Computed values

ZrBrCl in P4/nmm by DFT-PBE → unit cell dimension a 4.633 Å, lattice parameter c 6.428 Å
MnFeB2, (100) film, about 7 Å thick (on the ordered crystal's own axes) by DFT-PBEsol → unit cell dimension a 4.028 Å, unit-cell parameter b 5.313 Å, average distance from each atom to its closest neighbor 1.924 Å, thickness between the outermost atoms 5.913 Å
Ti₂PtZn in #99 by DFT-PBE → unit cell dimension a 3.232 Å, lattice parameter c 6.048 Å, volumetric mass density 9.364 g/cc, average distance from each atom to its closest neighbor 2.708 Å, minimum interatomic distance 2.692 Å
YScAlN3 in P3m1 by DFT-PBE → unit cell dimension a 3.209 Å, lattice parameter c 7.772 Å, volumetric mass density 4.859 g/cc, average distance from each atom to its closest neighbor 2.230 Å, minimum interatomic distance 2.161 Å
BN in #187 by rVV10 → unit cell dimension a 2.520 Å, lattice parameter c 6.597 Å, volumetric mass density 2.272 g/cc, average distance from each atom to its closest neighbor 1.455 Å, mean layer spacing 3.298 Å; vs experiment: a = 2.504, c = 6.674 Å (α-BN, graphite type); BN (phase not stated): density = 2.25 g/cm³ (300 K)
Ge₂Si in #12 by DFT (r2SCAN) → unit cell dimension a 20.51 Å, unit-cell parameter b 3.954 Å, lattice parameter c 6.836 Å, β (conventional cell) 109.4 degrees
hexagonal CsMgCl3 in P63/mmc by DFT-PBE → unit cell dimension a 7.453 Å, lattice parameter c 6.271 Å, volumetric mass density 2.902 g/cc, average distance from each atom to its closest neighbor 2.764 Å, average distance d_avg from Cs to the 12 nearest atoms 3.818 Å; vs experiment: a = 7.269, c = 6.187 Å (hexagonal, CsNiCl3 type, single crystal, X-ray diffraction), density = 3.09 g/cm³ (hexagonal, CsNiCl3 type, single crystal, X-ray density)
Ge₃N₄ in #220, N-site C, site fraction 1/16 by DFT-PBEsol → unit cell dimension a 6.832 Å, doped-site bond distance d_avg, averaged over the 3 nearest neighbours 1.900 Å, relative variation of the volume per atom 1.051 %
PbGeCSi in #156 by DFT-PBEsol → unit cell dimension a 3.794 Å, lattice parameter c 6.304 Å, volumetric mass density 6.761 g/cc, average distance from each atom to its closest neighbor 2.120 Å, minimum interatomic distance 1.889 Å
Al3PAsSb in P3m1 by DFT (r2SCAN) → unit cell dimension a 4.079 Å, lattice parameter c 10.04 Å
La₂Si₂O₇ in #11 by DFT (r2SCAN) → unit cell dimension a 5.125 Å, unit-cell parameter b 8.666 Å, lattice parameter c 7.614 Å, β (conventional cell) 105.5 degrees
Sb4SeTe5 in P-1 by PBE+D3(BJ) → unit cell dimension a 4.229 Å, unit-cell parameter b 7.317 Å, lattice parameter c 10.19 Å